DFT results

According to DD-PBE0 on HSE06 geometries, substitutional Mg paired with an interstitial H atom in C (space group Fd3̄m) (q = 0, S = 1/2, approximate Cs symmetry) has a net unpaired spin on all carbon atoms combined of 0.93 electrons, a net unpaired spin on all hydrogen atoms combined of 0.01 electrons and a net unpaired spin on all magnesium atoms combined of 0.05 electrons. At the HSE06 on r²SCAN geometries level, an extra Mn atom in organosilicate glass (SiCOH) whose bridges are one-quarter CH₂ (charge state q = 0, lowest-energy site per supercell, averaged over supercells) (remark: not checked against measurements; the glass is a bond-switching model) shows a solution energy relative to an isolated Mn atom of -0.74 eV. According to harmonic transition-state theory on RPBE//rev-vdW-DF2, breakdown of CH₂C already adsorbed on Al/Co-terminated CoAl(110) into CH₂* and adsorbed C has a log10(k_rev/s⁻¹) at 300 °C, per site at unit coverages of 1.1. At the rev-vdW-DF2 level, CHOH on the (110) surface of molybdenum precovered with 4.5 N(CH₃)₂ species per nm² (in-plane cell area 1.12 nm²) shows a shortest C-Mo distance (adsorbate C, surface Mo) of 2.18 Å, a shortest H-Mo distance (adsorbate H, surface Mo) of 1.93 Å, a C–H bond distance in the adsorbate of 1.17 Å, a C–O bond distance in the adsorbate of 1.42 Å and an O–H bond distance in the adsorbate of 0.98 Å. According to LDA + Kubo-Greenwood on PBEsol geometries, amorphous solid Ta₃₀Si₄₅C₂₅ (quenched from the melt, no thermal motion) (remark: the same calculation in r2SCAN missed its lab check on glasses; glasses richer in Si come out far too low; some light atoms bonded to each other; not fully relaxed; a learned potential made the glass) has a residual (temperature-independent) part of the resistivity of 197 μΩ cm. At the r²SCAN+rVV10 level, a single Ir adatom at a triangular-microfacet step edge (B step) on the (0001) face of Os shows a total-energy difference, adatom at the base of the step minus adatom on the terrace of -0.741 eV. At the RPBE//rev-vdW-DF2 level, the reaction Zn(Me-amd)(C2H5)* → Zn(Me-amd)* + C2H5* on Co(0001) (Me-amd: N,N'-dimethylacetamidinate) (remark: an earlier saddle may be higher; a reactant or product has no intact minimum) shows an E_TS − E(gas-phase reactant) of 1.54 eV. At the DD-r²SCAN level, Hf-site Ca paired with Hf-site W in monoclinic HfO₂ (ground-state configuration in each charge state) (remark: not checked against measurements) shows a (−2/−1) CTL above the VBM of 4.34 eV, a pressure coefficient of ε(-1/-2) − E_V of 28 meV/GPa and a pressure coefficient of the depth of the (-1/-2) charge transition level below the conduction band edge of -21 meV/GPa. According to DFT-LDA, the 8-formula-unit BaTiO₃ perovskite supercell with 2 Sr substituted for Ba and 2 Hf for Ti (one fully relaxed SQS supercell, Cm symmetry, a_pc ≤ b_pc ≤ c_pc) (remark: not checked against measurements) has a lattice constant a of 3.961 Å, a unit cell parameter b of 3.961 Å, a cell parameter along the c axis of 4.027 Å, a volume per f.u. of 63.20 Å3, a mean interoctahedral B–X–B bond angle of 173.7 ° and a maximum deviation of the cell angles from 90° of 0.2 °. At the r²SCAN+rVV10 level, a shorted PbZr₀.₅Ti₀.₅O₃ FeCAP (P4mm phase, (001) orientation) with SrO-terminated SrVO₃(001) on both sides (film 17 cation planes thick, (Zr,Ti)O₂ termination, ordered-alloy model, SrVO₃ (cubic perovskite) strained to fit the film, abrupt monodomain interfaces) (remark: not checked against measurements; carriers spilled into the film in r2SCAN+rVV10, so barriers and fields reflect a pinned band edge, not the interface) shows an out-of-plane zero-field polarization of the structure at the film center of 68.2 μC cm⁻². According to DD-r²SCAN, La-site Co in hexagonal La₂O₃ (total magnetization (μB): 3 for q = -1, 2 for q = -2, metastable minimum for q = -1) (remark: it has rearranged away from the named sites; from an extrapolated curve; such values missed their lab check) has an E_rel (q = -2, from the q = -1 geometry) of 1.59 eV. At the r2SCAN meta-GGA level, an O atom (bonded to 2 Ga and 1 Zn; 3.39 Å from the defect) at interstitial H (charge -1; as H on metal; nearest metals Ga at 1.6 Å, Zn at 2.5 Å, Zn at 3.0 Å, Zn at 3.1 Å and Zn at 3.2 Å) in amorphous Ga-Zn-O with Ga:Zn = 2:1 (remark: such values missed their lab check; a learned potential made the glass; usually not the lowest form at this charge) shows a ¹⁷O C_Q of 4.97 MHz and a quadrupole asymmetry parameter η of 0.40.